compound; space group; case; experiment; theory; E_form [eV per atom]
ScNbC2; #141; -; -; r2SCAN meta-GGA; -0.73
LuSc3Al8; #160; -; -; r2SCAN meta-GGA; -0.53
Pd2Te3S; #194; without spin polarization; -; r²SCAN+rVV10; -0.30
MgCdO2; I-42d; -; -; HSE06 hybrid DFT; -1.84
Ca3Sc9O16; #6; -; -; r2SCAN meta-GGA; -3.65
V3Re2Os2Al; I4/mmm; -; -; r2SCAN meta-GGA; -0.47
Mo2O3; R-3c; -; -; r²SCANh; -1.86
RaPdSi; P21/c; -; -; r2SCAN meta-GGA; -0.66
Zr2Ta4InC4Sb; P3m1; -; -; r2SCAN meta-GGA; -0.66
Ta4Nb3WSi16; #16; -; -; r2SCAN meta-GGA; -0.42
beta-NaVO3; -; -; NaVO3 (monoclinic, C2/c): formation enthalpy = -1191.6 kJ/mol (298 K); r2SCAN meta-GGA; -2.49
Sc4CuAu3; #229; -; -; r2SCAN meta-GGA; -0.71
Ruddlesden-Popper Sr2ZrO4; -; -; -; r²SCAN0; -3.41
Sc2MgC; #129; -; -; r2SCAN meta-GGA; -0.35
Zr2CrAl3; R-3m; -; -; r2SCAN meta-GGA; -0.47
Ba3VSe5; #62; -; -; r²SCAN+rVV10; -1.89
Be4SeS3; P63mc; -; -; HSE06 hybrid DFT; -1.12
Cs8Zr3Ti11GeTaAsO35; #1; -; -; r2SCAN meta-GGA; -2.99
Ca2BeSb2; I-42d; -; -; r²SCANh; -0.92
CdAlAsS; #31; -; -; r2SCAN meta-GGA; -0.75
Ba4V2O8Te; R-3m; -; -; r2SCAN meta-GGA; -2.94
Sr39LaCu15HgO64; #1; -; -; r²SCAN+U; -2.31
Ca4Al2Sb2Te3; #166; -; -; r²SCAN+rVV10; -1.28
BaSiN2; #146; -; -; r2SCAN meta-GGA; -1.08